First-principles data

FeNbTe3 in P21/m | r²SCAN | ΔEf -0.38 eV/atom